Simulation summary

formula & case & theory & remark & result \\
\hline
clean (111) surface of copper & reaction Si2Cl6 → Si2Cl5* + Cl* at a full inhibitor layer of aniline (bound by aniline → C6H6N* + ½ H2; 5.4 per nm²), less one molecule per cell,, 1.48 nm² surface unit cell, gas-phase pressure of 10 Pa & transition-state theory on rev-vdW-DF2//r2SCAN+rVV10 & not checked against measurements; an unconfirmed saddle; the inhibitors move aside, over an unknown barrier; the product can fall back, so it assumes a further step that takes 1 s; with estimated vibrations & log10 of the net rate per site in s⁻¹ at 250 °C, ignoring competing reactions -26.4; log10 of the net rate per site in s⁻¹ at 400 °C, ignoring competing reactions -23.3; log10 of the net rate per site in s⁻¹ at 550 °C, ignoring competing reactions -21.3 \\
hexagonal La$_2$O$_3$(0001) surface with a hydroxyl density of 10.0 OH/nm² & reaction Ru(tmm)(CO)3 → RuC7H6O3* (in which the surface's O-H bond parts; Ru(tmm)(CO)3 = tricarbonyl(trimethylenemethane)ruthenium), in-plane cell area 1.20 nm² & optB88-vdW//r2SCAN+rVV10 & r2SCAN+rVV10 missed its lab check on barriers; includes a rearrangement of the surface; the slab has a lower form; the surface has many forms, and lower ones may exist & surface reaction barrier starting from the adsorbed state 0.58 eV \\
amorphous SiO$_2$ with a methylated surface, used as a model of SiOCH, having 2.8 Si-CH$_3$ and 1.4 OH per square nanometer & reaction C4H7O2* + H2 → nPrCOOH + H* at a full inhibitor layer of butanoic acid (bound by nPrCOOH + OH* → C4H7O2* + H2O; 0.7 per nm²), in-plane cell area 1.45 nm² & r2SCAN+rVV10 & one patch of a glass that a learned potential made; the slab may have a lower form & atoms-in-molecules (AIM) charge of the reacting Si atom at the transition state 3.31 e \\
amorphous HfO$_2$ (6.7 OH/nm²) after the reaction O-H* + Ru(PhEt)(Et-chd) → O-Ru(PhEt)(Et-chd·H)* & H2 adsorbed, in-plane cell area 1.19 nm² & transition-state theory on r2SCAN+rVV10 & not checked against measurements; one patch of a glass that a learned potential made; the precursor's own reaction is doubtful & Arrhenius parameter E$_a$ of molecular desorption at 250 °C 0.05 eV; log10 of the prefactor of molecular desorption in s⁻¹ at 250 °C 13.3; 150 °C rate constant for desorption as the intact molecule, as log10(k/s⁻¹) 12.7; 250 °C rate constant for desorption as the intact molecule, as log10(k/s⁻¹) 12.9; 350 °C rate constant for desorption as the intact molecule, as log10(k/s⁻¹) 12.9; 450 °C rate constant for desorption as the intact molecule, as log10(k/s⁻¹) 13.0 \\
clean CoSi$_2$(111) surface with Si-Co-Si trilayer termination & reaction [C4H9S]* + Hf(NMe2)4 → NMe2* + [C4H9S]Hf(NMe2)3 (Hf(NMe2)4 = tetrakis(dimethylamido)hafnium) at a full inhibitor layer of butanethiol (bound by BuSH → C4H9S* + H*; 3.6 per nm²), 1.10 nm² surface unit cell, gas-phase pressure of 10 Pa & transition-state theory on optB88-vdW//r2SCAN+rVV10 & not checked against measurements; a higher saddle may lie on the way; from a constrained structure, not a true saddle; the true top may be higher; with estimated vibrations & decadic logarithm of the rate coefficient in s⁻¹ for reaction out of the adsorbed state at 250 °C -28.2 \\
non-crystalline Al$_2$O$_3$ with an areal fluorine density of 7.2 atoms nm⁻² & reaction F* + Hf(MeCp)2Me(OMe) → Me* + Hf(MeCp)2F(OMe) (Hf(MeCp)2Me(OMe) = methoxo(methyl)bis(methylcyclopentadienyl)hafnium), 2.22 nm² surface unit cell, gas-phase pressure of 10 Pa & transition-state theory on r2SCAN+rVV10 & this method missed its lab check on sticking probabilities; a lower path may exist; an unconfirmed saddle; one patch of a glass that a learned potential made; the slab has a lower form; with estimated vibrations & log10 of the forward prefactor in s⁻¹ at 250 °C, with the adsorbed state as the initial state 12.1; decadic logarithm of the rate coefficient in s⁻¹ for reaction out of the adsorbed state at 250 °C -2.8 \\
2×1 reconstruction of Si(100) with one OH and one H coadsorbed on each dimer and OH at the same end of every dimer in a row & reaction O-H* + Hf(NEtMe)4 → O-Hf(NEtMe)3* + HNEtMe (Hf(NEtMe)4 = tetrakis(ethylmethylamido)hafnium), 1.18 nm² surface unit cell, gas-phase pressure of 10 Pa & transition-state theory on r2SCAN+rVV10 & this method missed its lab check on sticking probabilities; an upper limit; crowded by its periodic images; no saddle was found & log10 of the net rate per site in s⁻¹ at 150 °C, ignoring competing reactions 4.1; log10 of the net rate per site in s⁻¹ at 250 °C, ignoring competing reactions 4.1; log10 of the net rate per site in s⁻¹ at 350 °C, ignoring competing reactions 4.0; log10 of the net rate per site in s⁻¹ at 450 °C, ignoring competing reactions 4.0 \\
bare W(110) & reaction C8H20NSi* + H2O → SiMe2(nBu)(NMe2) + OH* at a full inhibitor layer of butyl(dimethylamino)dimethylsilane (bound by SiMe2(nBu)(NMe2) → SiC8H20N* + ½ H2; 2.0 per nm²), 1.48 nm² cell & r2SCAN+rVV10 & - & ΔZPE‡ relative to the separated reactants -0.06 eV \\
amorphous Si3N4 with 4.3 NH2 and 4.3 NH per nm² & reaction N-H* + HfCl4 → N-HfCl3* + HCl at a full inhibitor layer of octylphosphonic acid (bound by OctPO3H2 + NH2* → PC8H18O3* + NH3; 4.3 per nm²), less one molecule per cell,, 1.16 nm² cell, gas at 10 Pa & transition-state theory on ωB97M-V//r2SCAN+rVV10 & not checked against measurements; its edge-sharing tetrahedra may be unusually reactive; one patch of a glass that a learned potential made; the reference layer relaxed to a lower form; the slab has a lower form; with estimated vibrations & decadic logarithm of the rate coefficient in s⁻¹ for reaction out of the adsorbed state at 250 °C -0.7 \\
pristine tetragonal W$_2$N(001) adopting the β-Mo$_2$N structure & reaction Ru(tmm)(CO)3 → C7H5O3Ru* + H* (by C-H scission, on the surface's metal atoms; Ru(tmm)(CO)3 = tricarbonyl(trimethylenemethane)ruthenium), 1.46 nm² surface unit cell, gas-phase pressure of 10 Pa & transition-state theory on rev-vdW-DF2//r2SCAN+rVV10 & this method missed its lab check on sticking probabilities; its electronic state is in doubt; the adsorbed molecule has a nearly broken bond; the slab has a lower form & Arrhenius E$_a$ of the reaction from the adsorbed state at 250 °C 0.49 eV; decadic logarithm of the rate coefficient in s⁻¹ for reaction out of the adsorbed state at 250 °C 8.3 \\
clean TiN(100) & reaction MoCl5 → MoCl5* (between the inhibitors) at a full inhibitor layer of benzenethiol (bound by PhSH → C6H5S* + ½ H2; 2.8 per nm²), in-plane cell area 1.78 nm² & optB88-vdW//r2SCAN+rVV10 & not checked against measurements; a lower path may exist; the inhibitors move aside, over an unknown barrier; the top may be a constrained point on the way into the layer & E$_{TS}$ relative to the separated reactants -0.81 eV; surface reaction barrier starting from the adsorbed state 1.97 eV \\
clean (110) surface of molybdenum & reaction [C4H11O3Si]H* + MoCl5 → [C4H11O3Si]MoCl4* + HCl at a full inhibitor layer of butyltrihydroxysilane (bound by Si(nBu)(OH)3 → SiC4H11O3* + ½ H2; 5.2 per nm²), in-plane cell area 1.54 nm² & r2SCAN+rVV10 & not checked against measurements; an unconfirmed saddle; the adsorbed precursor is ionized, so this holds only at about one per cell; the reference layer relaxed to a lower form & surface reaction barrier starting from the adsorbed state 1.47 eV \\